DFT results

r²SCAN+rVV10 gives ThRaBr$_{6}$ in Cmme a formation energy of -2.1 eV per atom.
r²SCAN+U predicts that Fe2UO6 in P-31m has a density of 7.12 g/cm³ and an energy above competing phases of 31 meV/atom.
DFT (r2SCAN) gives Co$_{6}$Mn$_{3}$Ge$_{2}$As in P$\bar{3}$m1 a net magnetic moment of 1.3 μB per atom.
r²SCAN+D3 predicts that calcium selenogallate in I$\bar{4}$ has a net magnetic moment of 0.0 μB per atom.
hybrid DFT (HSE06) predicts that LaCsS$_{2}$ in R3m has a computed band gap of 3.5 eV.
r²SCAN+rVV10 gives Li2InAlS4 in Pc a net magnetic moment of 0.0 μB per atom.
DFT (r2SCAN) predicts that magnesium hexafluorozirconate in Imm2 has a density of 2.74 g/cm³, an energy above competing phases of 42 meV/atom and a cohesive energy of 5.51 eV/atom.
r²SCAN+rVV10 predicts that Hg$_{2}$Ag$_{2}$BaO$_{4}$ in P4/nbm has a density of 8.45 g/cm³ and a cohesive energy of 3.36 eV/atom.
DFT (r2SCAN) predicts that Ru$_{2}$Gd$_{3}$Si$_{3}$ in Cmcm has a net magnetic moment of 0.0 μB per atom.
hybrid DFT (HSE06) predicts that ordered Cs$_{0.5}$Li$_{1.5}$CdS$_{2}$ in I$\bar{4}$m2 has a volume of 23 Å³ per atom.
r²SCAN+rVV10 predicts that MgPbGe$_{2}$O$_{6}$ in P$\bar{3}$ has a volume of 12 Å³ per atom.
DFT (r2SCAN) gives Ca2ZrTeO6 in R3 a net magnetic moment of 0.0 μB per atom.
DFT (r2SCAN) gives HfAl$_{2}$Se$_{4}$ in P3m1 a net magnetic moment of 0.0 μB per atom.
DFT (r2SCAN) gives SnZnEu in P6$_{3}$/mmc a formation energy of -0.6 eV per atom.
HSEsol predicts that MgCs$_{2}$Br$_{4}$ in P2$_{1}$/c has a net magnetic moment of 0.0 μB per atom.
hybrid DFT (HSE06) gives Bi2AuO4Br in P4/mbm a computed band gap of 2.3 eV.
r²SCAN+U fit to orders predicts that TlCoF6 in Fm-3m (transition: Néel) has a Curie-Weiss temperature by the fit to orders of -186 K, a magnon bandwidth by the fit to orders of 18 meV and a magnon speed by the fit to orders of 11.0 km/s.
DFT (r2SCAN) gives Mn$_{3}$CN in C2/m a volume of 10 Å³ per atom.
DFT (PBEsol) gives Mg$_{7}$Li$_{9}$N$_{8}$ in F$\bar{4}$3m a computed band gap of 0.0 eV.
a learned potential, which relaxed it where DFT didn't gives Pd$_{3}$Y$_{2}$Ge in P6$_{3}$/mmc a volume, as a learned potential alone relaxes it of 18.15 Å³ per atom, a formation energy, as a learned potential alone relaxes it of -0.923 eV per atom and an energy above rivals, as a learned potential alone relaxes it of 97 meV per atom.
r²SCAN+rVV10 predicts that silver chromium disulfide in Fd$\bar{3}$m has a density of 5.46 g/cm³, an energy above competing phases of 66 meV/atom and a cohesive energy of 3.94 eV/atom.
DFT (r2SCAN) predicts that MnTaB in Pnma has a net magnetic moment of 0.0 μB per atom.
r²SCAN+rVV10 predicts that Sn$_{2}$InBr$_{5}$ in I4/mcm has a density of 5.12 g/cm³, an energy above competing phases of 0 meV/atom and a cohesive energy of 2.94 eV/atom.
DFT (r2SCAN) predicts that FeAg$_{2}$O$_{3}$ in C2 has a net magnetic moment of 0.7 μB per atom.